Calculated properties

[RPBE//rev-vdW-DF2] Al(CH3)Cl* → AlCl* + CH3* on W(110) (remark: a bond is so stretched that an adsorbate may be little more than its pieces; the barrier may be far too high, as the path may not begin at the reactant's lowest pose): E_a from the adsorbed reactant = 0.48 eV
[RPBE//rev-vdW-DF2] the reaction SiHI* → SiI* + H* on Cu(111): E_a from the adsorbed reactant = 0.22 eV
[optB88-vdW//rev-vdW-DF2] reaction Ru(C2H5)Cp(CO)* → RuCp(CO)* + C2H5* on Ru(10-15) (remark: the same calculation in rev-vdW-DF2 missed its lab check; the barrier may be far too high, as the path may not begin at the reactant's lowest pose): E_a from the adsorbed reactant = 0.63 eV
[rev-vdW-DF2] loss of one O atom from adsorbed CCO to the Ir(111) surface, leaving C2* and O* (remark: this method missed its lab check): E_a from the adsorbed reactant = 3.14 eV
[rev-vdW-DF2] loss of one H atom from adsorbed CHNH to the Mo(110) surface, leaving HCN* and H* (remark: this method missed its lab check): E_a from the adsorbed reactant = 1.07 eV
[RPBE//rev-vdW-DF2] Al–I bond cleavage (Al(CH3CH(CH2)CH3)2I* → Al(CH3CH(CH2)CH3)2* + I*) on the Al termination of γ-TiAl(110) (remark: only an estimate, as no saddle converged; the top lies below the separated reactants or products): E_a from the adsorbed reactant = -0.02 eV, TS energy vs. gas-phase reactant = -0.09 eV
[rev-vdW-DF2] SiF3N(CH3)2* -> SiF2N(CH3)2* + F* on RhSi(011) with the MnP structure, Si-terminated, in the b < a < c setting (remark: this method missed its lab check; the saddle is mainly another motion than the bond's breaking): E_a from the adsorbed reactant = 0.24 eV, TS energy vs. gas-phase reactant = -0.65 eV
[rev-vdW-DF2] the reaction Ta(CH3OH)N* → TaN* + CH3OH* on N-terminated ε-TaN(10-11) (remark: this method missed its lab check; the barrier may be far too high, as the path may not begin at the reactant's lowest pose): E_a from the adsorbed reactant = 1.12 eV
[rev-vdW-DF2] CH3N* dissociation to CH2N* + H* over the hexagonal MoSi2(10-11) surface with Si termination (remark: this method missed its lab check): E_a from the adsorbed reactant = 0.88 eV
[r2SCAN+rVV10//rev-vdW-DF2] the reaction Rh(CH2CHCHCH2)* → Rh(CH2CHCHCH)* + H* on Rh(111) (remark: the same calculation in rev-vdW-DF2 missed its lab check; the slab's lower magnetic state isn't used): E_a from the adsorbed reactant = 0.39 eV
[RPBE//rev-vdW-DF2] reaction AlH(MeCp)* → AlH* + (MeCp)* on Al/Sc-terminated Al3Sc(111): E_a from the adsorbed reactant = 0.76 eV
[rev-vdW-DF2] reaction Si(CH3)3(N(C(CH3)(NCH(CH3)2))(CH(CH3)2))* → iPr-amd* + Si(CH3)3* on Co(0001), iPr-amd: N,N'-diisopropylacetamidinate (remark: this method missed its lab check): E_a from the adsorbed reactant = 1.45 eV, TS energy vs. gas-phase reactant = 0.50 eV
[rev-vdW-DF2] loss of a C atom from CH3C* to the Si-terminated NbSi2(10-12) surface, leaving CH3* + C* (remark: this method missed its lab check; the surface itself rearranges): E_a from the adsorbed reactant = 2.15 eV
[optB88-vdW//rev-vdW-DF2] SiCl2F2* → SiClF2* + Cl* on Ni/Si-terminated NiSi(111) (remark: the same calculation in rev-vdW-DF2 missed its lab check): E_a from the adsorbed reactant = 0.62 eV, TS energy vs. gas-phase reactant = 0.19 eV
[r2SCAN+rVV10//rev-vdW-DF2] surface reaction PtF6* → PtF5* + F* on the Si-terminated PtSi(011) surface (axes b < a < c) (remark: the same calculation in rev-vdW-DF2 missed its lab check; it probably has a faster way to split; further bonds break past the saddle): E_a from the adsorbed reactant = 0.06 eV, TS energy vs. gas-phase reactant = -7.18 eV
[rev-vdW-DF2] I loss from adsorbed Mo(NH)I3 to give Mo(NH)I2* and I* on β-Mo2N(001) with Mo/N termination (remark: this method missed its lab check; the program warned about an electronic state): E_a from the adsorbed reactant = 0.01 eV